First-principles data

crystal; system; functional; remark; result
InGaZnO4 with an amorphous structure; O atom (bonded to 1 In and 2 Ga at 1.89 to 2.28 Å), defect-free, quenched sample 5; LAK on r2SCAN geometries; "such values missed their lab check; a learned potential made the glass"; ¹⁷O quadrupolar coupling constant C_Q 3.35 MHz
Ga2O3 with an amorphous structure; "O atom (bonded to 3 Ga; 3.16 Å from the defect) at an O vacancy holding one H (charge +1; as H on metal; the missing O was bonded to 3 Ga; nearest metals Ga at 1.8 Å, Ga at 1.8 Å, Ga at 2.6 Å, Ga at 3.1 Å and Ga at 3.4 Å)"; DFT-r2SCAN; "such values missed their lab check; a learned potential made the glass"; "¹⁷O quadrupolar coupling constant C_Q 6.77 MHz; η (EFG) 0.16"